Simulation summary

aqueous conversion of [Ce(C6H5O2)(H2O)7]²⁺ (capped square antiprismatic, doublet, ligand bound by 1 phenolic O and 1 phenolic OH, protonated at coordinated phenolic O) to [Ce(C6H5O2)(H2O)6]²⁺ (square antiprismatic, doublet, ligand bound by 1 phenolic O and 1 phenolic OH, protonated at coordinated phenolic O), balanced by liquid water; ligand, in any protonation state: catecholate by r²SCAN-D4/SMD//B3LYP-D4 with no outer waters (remark: not checked against measurements; Ce's f orbital was held fixed, which can move it by several kJ/mol) => standard-state Gibbs free energy change (25 °C) -3.0 kJ mol⁻¹
aqueous conversion of [SiO2F(OH)]²⁻ (tetrahedral, singlet) to [SiF(OH)5]²⁻ (octahedral, singlet), water in the balanced reaction taken as liquid by LC-ωPBE-D3(BJ)/SMD//B3LYP-D4 with no outer waters (remark: not checked against measurements) => standard-state Gibbs free energy change (25 °C) 31.6 kJ mol⁻¹
aqueous conversion of [Al(C6H8N3O2)(H2O)3]²⁺ (octahedral, singlet, ligand bound by 1 amine N, 1 carboxyl O and 1 ring N, protonated at ring N) to [Al(C6H10N3O2)(OH)2(H2O)2]²⁺ (trigonal bipyramidal, singlet, ligand bound by 1 carboxyl O, protonated at amine N and ring N ×2), balanced by liquid water; ligand, in any protonation state: L-histidinate by ωB97M-V/SMD//B3LYP-D4 with 12 explicit outer waters and a learned potential's vibrations (remark: not checked against measurements; unsure by about 10 kJ/mol) => standard-state Gibbs free energy change (25 °C) 33.0 kJ mol⁻¹
aqueous conversion of [In(C3H6NO3)(H2O)4]²⁺ (octahedral, singlet, ligand bound by 1 amine N and 1 carboxyl O, protonated at alcohol O) to [In(C3H7NO3)(OH)(H2O)4]²⁺ (octahedral, singlet, ligand bound by 1 carboxyl O, protonated at alcohol O and amine N), balanced by liquid water; ligand, in any protonation state: L-serinate by ωB97M-V/SMD//B3LYP-D4 with 12 explicit outer waters and a learned potential's vibrations (remark: not checked against measurements; unsure by about 10 kJ/mol) => standard-state Gibbs free energy change (25 °C) 29.0 kJ mol⁻¹
aqueous conversion of [Pb(C6H4O2)(H2O)2] (distorted seesaw, singlet, ligand bound by 2 phenolic O) to [Pb(C6H4O2)] (bent, singlet, ligand bound by 2 phenolic O), balanced by liquid water; ligand, in any protonation state: catecholate by LC-ωPBE-D3(BJ)/SMD//B3LYP-D4 with no outer waters (remark: not checked against measurements) => standard-state Gibbs free energy change (25 °C) -4.1 kJ mol⁻¹
aqueous conversion of [Cu(C4H4NO2)(H2O)] (linear, singlet, ligand bound by 1 amide N) to [Cu(C4H4NO2)(H2O)2] (T-shaped, singlet, ligand bound by 1 amide N), balanced by liquid water; ligand, in any protonation state: succinimidate by PBE0-D3(BJ)/SMD//B3LYP-D4 with no outer waters (remark: not checked against measurements) => standard-state Gibbs free energy change (25 °C) 4.0 kJ mol⁻¹
aqueous conversion of [Zn(C6H4N3)(H2O)5]⁺ (octahedral, singlet, ligand bound by 1 ring N) to [Zn(C6H4N3)(H2O)4]⁺ (trigonal bipyramidal, singlet, ligand bound by 1 ring N), balanced by liquid water; ligand, in any protonation state: benzotriazole by LC-ωPBE-D3(BJ)/SMD//B3LYP-D4 with no outer waters (remark: not checked against measurements) => standard-state Gibbs free energy change (25 °C) -1.4 kJ mol⁻¹
aqueous conversion of [Fe(C2H5O7P2)(OH)(H2O)3]⁻ (octahedral, sextet, ligand bound by 2 phosphoryl O, protonated at alcohol O and phosphoryl O) to [Fe(C2H5O7P2)(OH)(H2O)2]⁻ (trigonal bipyramidal, sextet, ligand bound by 2 phosphoryl O, protonated at alcohol O and phosphoryl O), balanced by liquid water; ligand, in any protonation state: 1-hydroxyethane-1,1-diphosphonate by ωB97M-V/SMD//B3LYP-D4 with no outer waters (remark: not checked against measurements) => standard-state Gibbs free energy change (25 °C) 10.4 kJ mol⁻¹
the aqueous conversion of [Co(C4H5NO4)(H2O)3] (octahedral, quartet, ligand bound by 1 amine N and 2 carboxyl O) to [Co(C4H5NO4)(H2O)4] (octahedral, quartet, ligand bound by 1 amine N and 1 carboxyl O), balanced by liquid water; ligand, in any protonation state: iminodiacetate by PBE0-D3(BJ)/SMD//B3LYP-D4 with no outer waters (remark: not checked against measurements) => standard-state Gibbs free energy change (25 °C) 34.6 kJ mol⁻¹
the aqueous conversion of [NbO(H2PO4)(OH)2(H2O)2] (distorted octahedral, singlet, ligand bound by 1 phosphoryl O, protonated at phosphoryl O ×2) to [NbO(H2PO4)(OH)2(H2O)] (octahedral, singlet, ligand bound by 2 phosphoryl O, protonated at phosphoryl O ×2), balanced by liquid water; ligand, in any protonation state: phosphate by LC-ωPBE-D3(BJ)/SMD//B3LYP-D4 with no outer waters (remark: not checked against measurements) => standard-state Gibbs free energy change (25 °C) 12.3 kJ mol⁻¹
aqueous conversion of [Ti(C3H3O4)2(OH)2(H2O)] (distorted octahedral, singlet, ligand bound by 3 carboxyl O, protonated at carboxyl O ×2) to [Ti(C3H2O4)(C3H3O4)(OH)(H2O)2] (octahedral, singlet, ligand bound by 3 carboxyl O, protonated at carboxyl O), balanced by liquid water; ligand, in any protonation state: malonate by LC-ωPBE-D3(BJ)/SMD//B3LYP-D4 with no outer waters (remark: not checked against measurements) => standard-state Gibbs free energy change (25 °C) 2.7 kJ mol⁻¹
aqueous conversion of [Cu(C4H5NO4)(H2O)3] (octahedral, doublet, ligand bound by 1 amine N and 2 carboxyl O) to [Cu(C4H5NO4)(H2O)2] (square pyramidal, doublet, ligand bound by 1 amine N and 2 carboxyl O), balanced by liquid water; ligand, in any protonation state: iminodiacetate by LC-ωPBE-D3(BJ)/SMD//B3LYP-D4 with no outer waters (remark: not checked against measurements) => standard-state Gibbs free energy change (25 °C) -9.4 kJ mol⁻¹